Calculated properties

According to rev-vdW-DF2//r2SCAN+rVV10, the reaction HfCl4 → HfCl3* + Cl* at a full inhibitor layer of 1,3-dimethylimidazol-2-ylidene (bound by IMe → C5H7N2* + ½ H2; 3.8 per nm²) on clean (0001) surface of ruthenium (1.57 nm² periodic slab model) (remark: not checked against measurements) has a reaction energy to the adsorbed products, relative to the separated reactants of 0.90 eV. At the r2SCAN+rVV10//rev-vdW-DF2 level, the reaction MoCl5* → MoCl4* + Cl* on Mo(110) precovered with 8.0 Cl per nm² (1.12 nm² cell) (remark: this method puts whole depositions too far uphill; the layer rearranges into a higher form than its reference, and a lower one may exist; an adsorbed state may be short-lived) shows a Δ<sub>r</sub>E for separately adsorbed species of -0.19 eV.